amorphous Al2O3 with 7.2 F per nm², surface Al atom (bonded to 3 O, and to F of the adsorbate; 2.8 Å below the adsorbate-free surface's top heavy atom) beside reacted XeF2 (split into Xe (with no bond to the surface) and 2 × F (on Al)), coverage 0.90 per nm² by PBEsol ΔSCF on r2SCAN+rVV10 geometries (remark: its lab check passed, but had no case like this; one small patch, and a learned potential made the glass; the surface is metastable, as it has a lower form; its calibration, in a metal, may not carry over; other products may be lower) -> binding energy Eb of the aluminum 2p3/2 level with respect to the vacuum level of the surface without adsorbates (calibrated to one measured line) 81.91 eV